Computed values

WO2Cl2 + SiCl3 → WO2Cl + SiCl4 (abstraction, gas phase) by ωB97X-D3(BJ) => ΔS‡ (298 K, 1 bar, doublet path, vs. separated reactants) -180.2 J/(mol K), vibrational zero-point component of Δ‡H on the doublet PES referenced to the separated reactants 2.7 kJ mol⁻¹
Ga-Zn-O in the amorphous phase (Ga:Zn at. ratio 1:1), O atom (bonded to 3 Ga; 2.56 Å from the defect) at interstitial H (charge -1; as H on metal; nearest metals Zn at 1.7 Å, Ga at 1.8 Å, Zn at 2.6 Å, Ga at 2.7 Å and Zn at 2.7 Å) by r2SCAN (remark: such values missed their lab check; a learned potential made the glass; usually not the lowest form at this charge) => NQCC C_Q for ¹⁷O 5.23 MHz, asymmetry ηQ of the quadrupole coupling tensor 0.30
OSG network (SiCOH) of composition Si22C22O33H66 with as many CH3 groups as silicon atoms, one Cl2 molecule by PBE0-D3(BJ) on r2SCAN+rVV10 geometries (remark: not checked against measurements; the glass is a bond-switching model; for the intact gas, which may also react with the glass; in some cells what the saddle joins is unconfirmed, or the barrier is only a lower bound for its path, or a lower path may be missing, or one of the path's saddles is unconfirmed, so the barrier may be too low, or the top is approximate, as no saddle converged) => activation energy for permeation, from the gas phase to the top of the easiest path through the glass (median of 5 cells) 0.51 eV, median diffusion barrier over 5 cells (highest point on the lowest-barrier path through the glass, relative to the lowest-energy site) 0.89 eV
cyclo[C(CH3)CH2CH2CHCH]* → MeCpH* + H* on Rh(100), MeCpH: 1-methylcyclopentadiene by r2SCAN+rVV10//rev-vdW-DF2 (remark: not checked against measurements) => surface reaction energy ΔE, each adsorbate in its own cell -0.56 eV
tantalum mononitride [Fm-3m, #225], free-standing (111) nanofilm (thickness 0.38 nm), 3 atomic layers, both faces Ta-terminated, 300 K, current along [10-1] by RPBE on rescaled r2SCAN geometries (remark: not checked against measurements) => ballistic-limit G/W 5.36 G₀/nm, specific ballistic conductance Gb/A 1.08 ×10¹⁵ S/m², Sharvin conductance per unit area relative to the bulk value 0.669, bulk-normalized conductivity (CRTA, same τ as bulk) 0.425
amorphous In-Ga-Zn oxide (In:Ga:Zn = 2:1:2), Zn atom (bonded to 5 O; 2.49 Å from the defect) at interstitial H (charge +1; as a hydroxyl; nearest metals Zn at 2.3 Å, Ga at 2.5 Å, Zn at 2.5 Å, In at 2.7 Å and Ga at 2.9 Å) by HSE06 on r2SCAN geometries (remark: such values missed their lab check; a learned potential made the glass) => nuclear quadrupole coupling constant C_Q of ⁶⁷Zn 27.8 MHz
amorphous phase of In-Ga-Zn-O with 1:3:2 cation stoichiometry, O atom (bonded to 2 Ga and 1 Zn; 3.00 Å from the defect) at an O vacancy with one H 2.6 Å away (charge -1; as H on metal; the missing O was bonded to 1 Ga and 3 Zn; the metals nearest to the vacant site are Ga at 1.5 Å, Zn at 1.7 Å, Zn at 1.8 Å, Zn at 3.0 Å and Ga at 3.3 Å) by LAK on r2SCAN geometries (remark: such values missed their lab check; a learned potential made the glass; metals trap two of the electrons, and in HSE06 such forms are almost never as stable as charge +1) => NQCC C_Q for ¹⁷O 2.72 MHz
single Y adatom on the Ta(110) surface by r2SCAN+rVV10 => d_min(adatom–Ta) at the lowest-energy adsorption site 2.94 angstrom, adatom height at the lowest-energy site, relative to the outermost atom of the clean surface 2.38 angstrom, Bader charge at the most stable site 1.12 e, magnitude of the Hirshfeld atomic spin population N↑ − N↓ of the adatom at the minimum-energy site 0.00 Bohr magnetons
oxygen vacancy with an added nitrogen atom near the interface of amorphous SiO2 deposited on β-Ga2O3(-201), 1.0 Å into the β-Ga2O3 from interface 1 by HSE06 (remark: one site in one model) => total spin moment in charge state -1 0.00 Bohr magnetons, N–Ga bond length, the shortest bond of the N atom, in charge state -1 1.784 angstrom, Q(N) from IAO analysis, charge state -1 -0.97 e
H loss from SiHCl3* to give SiCl3* and H* on the Si-terminated (110) facet of Mo3Si already carrying 8.9 C adatoms per nm², 1.35 nm² cell by harmonic transition-state theory on r2SCAN+rVV10//rev-vdW-DF2 (remark: the same calculation in rev-vdW-DF2 missed its lab check on clean surfaces' barriers; the surface itself rearranges; may include a further rebuilding of the surface) => log10 of the forward rate constant in s⁻¹ at 200 °C 5.6, log10 of the forward rate constant in s⁻¹ at 300 °C 6.8, log10 of the forward rate constant in s⁻¹ at 400 °C 7.6
solid In2(C8H5F3NO)2(OtBu)4 (C8H5F3NO has SMILES [O-]C(=Cc1ccccn1)C(F)(F)F), molecular crystal, space group P21/c, 4 formula units per primitive cell, hypothetical packing copied from the Al analogue by PBE0-D4//rev-vdW-DF2 (remark: the same calculation in rev-vdW-DF2 missed its lab check on differences between like compounds) => sublimation energy excluding zero-point and thermal contributions 143.0 kJ mol⁻¹, ΔH_sub(298 K) estimated as ΔE_static − 2RT 138.1 kJ mol⁻¹, D4 vdW part of the vibrationless sublimation energy 160.4 kJ mol⁻¹
reaction H2* → 2 H* on Al-terminated Al3Ta(110) precovered with 3.6 N(CH3)2 per nm², 1.4 nm² cell by harmonic transition-state theory on RPBE//rev-vdW-DF2 (remark: the saddle is mainly another motion than the bond's breaking) => log10 of the forward rate constant in s⁻¹ at 200 °C -0.7, log10 of the forward rate constant in s⁻¹ at 300 °C 1.3, log10 of the forward rate constant in s⁻¹ at 400 °C 2.7, log10 of the reverse rate constant in s⁻¹ at 300 °C, per site at unit coverages 1.0, base-10 logarithm of the reaction probability per incident gas molecule at 300 °C, if not blocked by the layer -11.2
In-Zn-O in the amorphous phase (In:Zn at. ratio 1:3), In atom (bonded to 6 O; 3.69 Å from the defect) at interstitial H (charge -1; as a hydroxyl; nearest metals Zn at 2.3 Å, Zn at 2.4 Å, Zn at 2.4 Å, In at 2.7 Å and Zn at 2.8 Å) by r2SCAN (remark: such values missed their lab check, which had only other elements; a learned potential made the glass; it may ionize in a larger cell; metals trap two of the electrons, and in HSE06 such forms are almost never as stable as charge +1; includes a lasting rearrangement of the glass) => ¹¹⁵In quadrupolar coupling constant C_Q 308 MHz, asymmetry ηQ of the quadrupole coupling tensor 0.17
AlN(10-10), with one OH on each top Al and one H on each top N, band of the antisymmetric C-H stretch of CH3 bonded to Si (6 modes per cell) at the reacting site after the step O-H* + SiMe3(NMe2) → O-SiMe3* + HNMe2, 0.9 nm² cell by r2SCAN+rVV10 (remark: the product may have lower forms) => harmonic vibrational frequency of the band's lowest mode 3077 cm^-1, max. harmonic freq. in the band 3109 cm^-1, harmonic frequency ω seen with the IR field perpendicular to the surface plane 3087 cm^-1, harmonic vibrational wavenumber for polarisation in the surface plane 3082 cm^-1
O-site vacancy in amorphous quaternary In–Ga–Zn–O, In:Ga:Zn = 3:1:1, mean over samples by HISS (remark: a learned potential made the glass; not checked against measurements; some of its traps are shallow in r2SCAN, and may ionise in a larger cell) => EC − ε(+2/0) with each charge state at its lowest-energy site -0.19 eV
F on O's site in amorphous In-Ga-Zn oxide (In:Ga:Zn = 2:1:1), at an O site originally bonded to In at 2.02 Å, In at 2.06 Å, In at 2.12 Å by DD-PBE0 (remark: a learned potential made the glass; not checked against measurements; one site in one model) => Fermi level, counted upwards from the conduction band minimum, at which the ion takes two electrons and parts into a neutral O vacancy and a distant ion (charge +1) 0.21 eV
MgO [Fm-3m], Pd on Mg's site, neutral, 2 unpaired electrons, 1e20 defects/cm³ by r2SCAN + T-matrix and Boltzmann transport (remark: this method missed its lab check; leaves out scattering by the defect's spin or reorientation) => lattice contribution to the thermal conductivity at 200 K 58.7 W/(m·K), lattice contribution to the thermal conductivity at 400 K 31.3 W/(m·K), lattice contribution to the thermal conductivity at 600 K 20.6 W/(m·K)
amorphous In-Ga-Zn oxide (In:Ga:Zn = 4:1:1), O atom (neighbours In at 2.12 Å (which has 6 O), In at 2.16 Å (6 O), In at 2.17 Å (6 O), In at 2.26 Å (5 O)), defect-free, quenched sample 5, 1 eV broadening, energy scale calibrated to ZnO's measured peak by r2SCAN with half a core hole (remark: such values missed their lab check; a learned potential made the glass) => oxygen K-edge photoabsorption onset (defined by σ reaching 0.25 Mb) 531.53 eV, centre of gravity of the oxygen K-edge X-ray absorption spectrum over 528–548 eV 538.34 eV, O K-edge XAS peak position (1st of 2 peaks) 533.3 eV, hν at the 2nd of 2 O K-edge absorption maxima 538.9 eV
Sn–N bond cleavage in SnF3-NHSn(OH)3 (a cluster model of an oxidized tin nitride surface) by HF2⁻ in aqueous solution, 3 further explicit waters, etchant at 1 mol/L, a path on which the metal first binds the new group by ωB97M-V/SMD//B3LYP-D4 (remark: this method missed its lab check; includes the metal's uptake of water; the metal may hold too few waters; forms with a further bridge, which can be much lower, were left out) => electronic complexation energy (reactant complex minus separated reactants) -249.2 kJ mol⁻¹, electronic energy of TS1 (Sn–F bond formation and H transfer) relative to the separated reactants -215.5 kJ mol⁻¹, electronic energy change from the separated reactants to the first intermediate (metal bearing a new group other than water, bond still intact) -300.9 kJ mol⁻¹, electronic energy of the second transition state relative to the separated reactants (Sn-F forms, Sn-O breaks and H transfer) -245.6 kJ/mol, electronic energy of the second reaction intermediate referenced to the free reactants (before bond cleavage, metal bearing a new non-water ligand) -328.3 kJ mol⁻¹, electronic energy of the third transition state relative to the separated reactants (Sn-O forms, Sn-N breaks and H transfer) -215.1 kJ/mol
substitutional tungsten at the Hf site in the 180° polarization domain wall lying on (100) in Pca2_1 HfO2, with the tetragonal pattern kept and the polar layers in register, charge +2, defect at (0, 0, 0) of the non-polar parent's cell, one defect per 51 Å² of wall, wall moving with oxygen staying in its cation tetrahedron by r2SCAN+rVV10 (remark: not checked against measurements; depends on the cell's width) => domain-wall propagation barrier in the absence of the defect, at equal wall area 0.308 eV
hydroxylated wurtzite ZnO(0001) facet with bridging OH groups at a density of 5.6 per square nanometre, reaction O-H* + O-ZnCl* → (O)2Zn* + HCl (later ligand exchange; following O-H* + ZnCl2 → O-ZnCl* + HCl; the grafted Zn is bonded to one O and one OH of the surface), 1.08 nm² cell by rev-vdW-DF2//r2SCAN+rVV10 (remark: not checked against measurements; the polar slab has an unscreened field) => ΔE_rxn (to separated products) 2.61 eV, reaction energy to the separated products, at the best site found 2.55 eV, reaction energy to the bound products, pre-desorption 2.24 eV, desorption energy of the gas-phase product 0.38 eV
a free-standing (101) film of 6 cation layers cut from anatase (I41/amd) TiO2, 2×1 cell, bare, doped with 1 Si for Ti per 39 Å² cell, dopants in the second cation layer by r2SCAN+rVV10 (remark: this method missed its lab check) => Si segregation energy relative to the slab centre (negative if favourable) -0.071 eV per Si
RuHCl3* on Al/Ru-terminated RuAl(110) by rev-vdW-DF2 => q_ads (Bader) -1.47 e, adsorption-induced work function change at a coverage of one adsorbate per 1.01 nm² 0.40 eV, largest harmonic frequency of the adsorbed species 1462 cm^-1
N2H4* → 2 NH2* on F-precovered Ir(211) (12.8 F/nm²), 1.09 nm² cell by harmonic transition-state theory on r2SCAN+rVV10//rev-vdW-DF2 (remark: the same calculation in rev-vdW-DF2 missed its lab check on clean surfaces' barriers; the layer rearranges into a higher form than its reference, and a lower one may exist) => log10 of the forward rate constant in s⁻¹ at 200 °C -1.6, log10 of the forward rate constant in s⁻¹ at 300 °C 1.1, log10 of the forward rate constant in s⁻¹ at 400 °C 3.0, log10 of the reverse rate constant in s⁻¹ at 300 °C, per site at unit coverages -3.6
hydrogenated amorphous silicon carbide (a-SiC:H, 42 at.% H, Si40C44H60 cell), reaction Si-Si + CH3OH → Si-OCH3 + H-Si of one molecule with one Si-Si bond, mean over 3 typical bonds by PBE0-D3(BJ) on r2SCAN+rVV10 geometries (remark: barely checked against measurements; the glass is a bond-switching model; probably about 0.2 eV too low, to judge by coupled cluster on molecules; many such bonds gave no path) => TS energy (relative to the isolated molecule and bare glass) 2.74 eV, reaction barrier measured from the molecule's most stable state beside the bond 1.74 eV
Mo substituting for Ru at the coincidence interface of RuAl(110) with Ta-terminated WC-type TaN(0001), one solute atom per 1.51 nm², matched at 6:10 surface cells, rotated by 24.7°, TaN strained by 1.6% and -0.5% by PBEsol (remark: not checked against measurements; an idealized interface, with no sites tried inside the TaN) => E_seg at the most stable segregation site, relative to a substitutional site in bulk RuAl (negative if bound) -0.16 eV
zircon (ZrSiO4), Zr monovacancy (V_Zr), net spin 0 μB at charge -2 and 1 μB at charge -3 by HISS + one-dimensional multiphonon theory with HSE06 coupling (remark: a lower electronic state was found; one charge is never the lowest (negative U); the carrier changes its orbital on the way; one vibration describes it poorly; such values missed their lab check badly, and real capture can be far faster) => direct NMP hole capture cross section, 300 K, charge state -3 4.5e-18 cm²
isolated Fe adatom on a 1T-PtSe2 monolayer by HSE06+D3(BJ)//r2SCAN+rVV10 (remark: the same calculation in r2SCAN+rVV10 missed its lab check on metal adatoms; the program warned about an electronic state; may depend on the cell and k-mesh) => energy change on adsorbing an isolated atom on the surface (negative if bound) -1.580 eV
Ru at the Σ13 (431)[-111] symmetric tilt grain boundary in fcc Cu, substituting for Cu, 1.02 solute atoms per nm² by LDA + Landauer transport (remark: the same calculation in r2SCAN missed its lab check on pure metals' clean boundaries; what a magnetic solute adds depends strongly on the functional; the functionals differ on the solute's moment; may not be converged; its magnetic state is unsure) => ΔγGB (specific resistance change from the clean GB) 0.163 fΩ m², AR 0.300 fΩ m², electron reflection coefficient R (mean) 25.8 %, Landauer conductance per unit cross-sectional area 0.8601 ×10¹⁵ S/m²
unsupported 6-cation-layer (100) slab cleaved from ferroelectric o-ZrO2 (Pca21), polar axis c, with 2 HF taken up on each face per 26 Å² cell by one-shot HSE06 on r2SCAN+rVV10 orbitals and geometries (remark: not checked against measurements; the bare film is only metastable) => adsorption energy per HF relative to the bare film (negative if favorable) -1.738 eV
germanium-doped InSb (F-43m) with a dopant concentration of 2.3×10²⁰ atoms/cm³ (1.56% of the indium replaced), periodic array of neutral dopants, at the undoped r2SCAN+rVV10 lattice, no spin-orbit coupling by TASK on r2SCAN geometries (remark: not checked against measurements; its carriers are neither clearly free nor bound; the conduction band edge is ill-defined) => energy shift on doping of the lowest component of the split conduction band minimum -0.161 eV, spectral weight of the lowest level formed by splitting of the conduction band edge Ec 80 %, doping-induced shift of the second-lowest level of the split conduction band edge 0.397 eV, spectral weight of the second-lowest level of the split conduction band edge 18 %
aqueous cleavage of the Ge-Ge bond of GeH2-Ge on an edge of a ten-atom cage cut from germanium and capped with H, as on a (100) face (a cluster model of germanium) by F⁻, 3 further explicit waters, etchant at 1 mol/L, direct path with no adduct by PBE0-D3(BJ)/SMD//B3LYP-D4 (remark: this method missed its lab check; no saddle was found, so a constrained structure stands in for it) => TS1 Gibbs energy minus the sum of the isolated reactant Gibbs energies (Ge-F formation, Ge-Ge scission, T = 25 °C) 144.8 kJ mol⁻¹, Gibbs free energy of TS2 (Ge–O bond formation) relative to the separated reactants at 25 °C 144.0 kJ mol⁻¹